Task: estimate the GGA-PBEsol result for the (001) surface of Cu2Zn in Cmcm (5.5 Å film).
Answer: mean nearest-neighbor separation 2.517 Å, distance between the top and bottom atomic planes of the slab 3.741 Å and shortest interatomic distance d_min 2.506 Å

Q: What does GGA-PBEsol give for Na₂BiNbO₆ in #225?
A: The mean atomic volume is 13 Å³ per atom.